Calculated properties

Compound  Symmetry  Theory  Si–neighbour distance averaged over the 9 closest atoms [angstrom]  Ge–neighbour distance averaged over the 9 closest atoms [angstrom]
Ge3 Nb4 Pd4 Si1  Pm  r2SCAN  2.599  2.641